When an O atom (bonded to 1 In and 2 Ga; 3.08 Å from the defect) at an O vacancy holding two H (charge +2; as one H on metal and a hydroxyl; the missing O was bonded to 1 Ga and 2 Zn; nearest metals Ga at 2.1 Å, Zn at 2.2 Å, Zn at 2.5 Å, Zn at 3.3 Å and Ga at 3.9 Å) in amorphous InGaZnO<sub>4</sub> with a low mass density of 5.53 g cm⁻³ is calculated with DFT-r2SCAN (remark: not checked against measurements; a learned potential made the glass; without the cell's charged background, about 0.2 eV higher per unit of positive charge; with the core hole its sign may differ), the initial-state O 1s binding energy relative to the average for oxygen in the defect-free film is 0.36 eV and the initial-state O 1s core-level binding energy shift relative to the same atom in the defect-free structure is 0.16 eV.
We ran DFT-r2SCAN on an O atom (bonded to 2 Ga and 1 Zn; 3.28 Å from the defect) at an O vacancy (charge 0; the missing O was bonded to 1 In, 1 Ga and 1 Zn; nearest metals Zn at 1.7 Å, In at 2.0 Å, Ga at 2.6 Å, Zn at 3.2 Å and Ga at 3.6 Å) in amorphous phase of In-Ga-Zn-O with 1:3:2 cation stoichiometry (remark: not checked against measurements; a learned potential made the glass; with the core hole its sign may differ) and found that its initial-state O 1s binding energy relative to the average for oxygen in the defect-free film is 0.39 eV and its initial-state O 1s core-level binding energy shift relative to the same atom in the defect-free structure is -0.02 eV.
When an O atom (bonded to 2 Ga and 2 Zn; 3.87 Å from the defect) at an O vacancy holding two H (charge +2; as one H on metal and a hydroxyl; the missing O was bonded to 2 Ga and 2 Zn; nearest metals Ga at 1.8 Å, Zn at 2.6 Å, Zn at 2.9 Å, Ga at 3.0 Å and Zn at 3.1 Å) in amorphous GaZnO_x (Ga/Zn = 1/1) is calculated with DFT-r2SCAN (remark: not checked against measurements; a learned potential made the glass; without the cell's charged background, about 0.2 eV higher per unit of positive charge; with the core hole its sign may differ), the initial-state O 1s binding energy relative to the average for oxygen in the defect-free film is 0.34 eV and the initial-state O 1s core-level binding energy shift relative to the same atom in the defect-free structure is 0.05 eV.
When an O atom (bonded to 3 In; 3.73 Å from the defect) at interstitial H (charge +1; as a hydroxyl; nearest metals Ga at 2.4 Å, Zn at 2.5 Å, In at 2.5 Å, Zn at 2.7 Å and In at 2.7 Å) in amorphous In-Ga-Zn oxide (In:Ga:Zn = 4:2:3) is calculated with DFT-r2SCAN (remark: not checked against measurements; a learned potential made the glass; without the cell's charged background, about 0.2 eV higher per unit of positive charge; with the core hole its sign may differ), the initial-state O 1s binding energy relative to the average for oxygen in the defect-free film is -0.17 eV and the initial-state O 1s core-level binding energy shift relative to the same atom in the defect-free structure is 0.11 eV.